First-principles data

A C atom (bonded to 2 H and 2 C; 3.2 Å above the adsorbate-free surface's top heavy atom) of intact adsorbed butanal on bare TiN(100) surface (coverage = 0.86/nm2) was studied in r²SCAN on r²SCAN+rVV10 geometries, where its Bader charge on C in the ground state equals 0.01 e.